Calculated properties

aqueous [RuBr(H2O)5]²⁺, octahedral, doublet by B3LYP-D4/C-PCM with 12 explicit outer waters → average bond distance r(Ru–Br) 2.495 Å, average Ru–OH₂ bond length 2.075 Å, number of hydrogen bonds accepted from the solute by outer-shell water molecules 10, n_HB accepted from outer-shell waters 1